| compound | space group | theory | shear modulus [GPa] | Young's modulus [GPa] | Poisson ratio | density [g/cm³] | hydrostatic bulk modulus [GPa] | universal anisotropy index | experimental value |
|---|---|---|---|---|---|---|---|---|---|
| orthorhombic YAuZn<sub>3</sub> | Cmcm, orthorhombic | r²SCAN | 16.7 | 47.4 | 0.42 | 8.63 | 93.6 | 12 | - |
| hexagonal BaZn(CO<sub>3</sub>)F<sub>2</sub> | P6<sub>3</sub>/m, hexagonal | r²SCAN | 35.2 | 90.4 | 0.29 | 4.99 | 66.1 | 0.25 | - |
| monoclinic stannic sulfate | P2<sub>1</sub>/c, monoclinic | r²SCAN | 29.5 | 74.5 | 0.26 | 3.55 | 52.4 | 3.4 | - |
| monoclinic Mn(H<sub>2</sub>PO<sub>4</sub>)<sub>2</sub>·2H<sub>2</sub>O | P2<sub>1</sub>/c, monoclinic | r2SCAN+U+rVV10 | 23.5 | 60.8 | 0.29 | 2.47 | 42.7 | 0.90 | density 2.4 g/cm³ |
| monoclinic La<sub>2</sub>IrGe | P2<sub>1</sub>/m, monoclinic | r²SCAN | 15.1 | 42.4 | 0.40 | 8.69 | 67.5 | 2.1 | - |
| kesterite-type copper magnesium tin selenide | - | r²SCAN | 22.6 | 60.2 | 0.33 | 5.07 | 59.2 | 0.92 | Cu2MgSnSe4 (tetragonal, I-42m): density 5.197 g/cm³ (polycrystal, calculated from X-ray cell) |
| rhombohedral CaMg<sub>2</sub>WO<sub>6</sub> | R3, rhombohedral | r²SCAN | 68.0 | 175 | 0.28 | 5.33 | 134 | 0.39 | - |
| rhombohedral Hf<sub>2</sub>MnFe<sub>3</sub> | R-3m, rhombohedral | r²SCAN | 91.5 | 228 | 0.25 | 11 | 149 | 0.13 | - |
| triclinic C<sub>9</sub>H<sub>9</sub>Cl<sub>2</sub>NO | P-1, triclinic | r2SCAN+rVV10 | 4.7 | 12.5 | 0.32 | 1.53 | 10.7 | 5.2 | - |
| monoclinic Nd<sub>2</sub>MgSnO<sub>6</sub> | P2<sub>1</sub>/c, monoclinic | r²SCAN | 79.5 | 204 | 0.28 | 6.92 | 156 | 0.14 | - |
| ZrTi3Ge2 | I4mm | r²SCAN | 71.0 | 180 | 0.27 | 6.06 | 129 | 1.5 | - |
| tetragonal BaLaIn<sub>2</sub> | P4/mmm, tetragonal | r²SCAN | 17.7 | 45.4 | 0.29 | 6.04 | 35.3 | 2.1 | - |
| tetragonal SrMg<sub>9</sub>Ir<sub>2</sub> | I4<sub>1</sub>/amd, tetragonal | r²SCAN | 28.9 | 73.3 | 0.27 | 4.45 | 52.4 | 0.09 | - |
| monoclinic Fe<sub>3</sub>Ni<sub>7</sub> | C2/m, monoclinic | r²SCAN | 96.2 | 250 | 0.30 | 8.78 | 206 | 0.93 | - |
| cubic Sc<sub>6</sub>In<sub>2</sub>BO | Fm-3m, cubic | r²SCAN | 75.1 | 178 | 0.19 | 4.64 | 94.5 | 0.00 | - |
| tetragonal TiTa<sub>2</sub>Pd | P4mm, tetragonal | r²SCAN | 55.7 | 152 | 0.36 | 12.7 | 183 | 0.97 | - |